Computed values

crystal & space group & case & method & remark & result \\
\hline
SrB$_2$PbO$_6$ & No. 148 & neutral Sr vacancy (V$_{\mathrm{Sr}}$), calculated in a cell of 40 atoms & r2SCAN meta-GGA & - & net spin moment of the cell 2 μB; largest spin moment on one atom 0.136 μB \\
kapellasite (H$_6$Cu$_3$ZnO$_6$Cl$_2$) & - & substitutional Ag on the Cu site (Ag$_{\mathrm{Cu}}$), substituted fraction x = 1/6 & r2SCAN+rVV10 & - & net spin moment of the cell 6 μB; largest spin moment on one atom 0.707 μB \\
Ti$_3$CrAl$_2$C$_2$ & No. 156 & neutral Ti vacancy (V$_{\mathrm{Ti}}$) (site 1 of 3), calculated in a cell of 32 atoms & DFT (PBEsol) & doubtful & net spin moment of the cell 0.968 μB \\
GaAl$_3$N$_4$ & No. 115 & neutral Al vacancy (V$_{\mathrm{Al}}$) (site 1 of 2), calculated in a cell of 32 atoms & DFT-LDA & doubtful & net spin moment of the cell 0.208 μB; largest spin moment on one atom 0.018 μB \\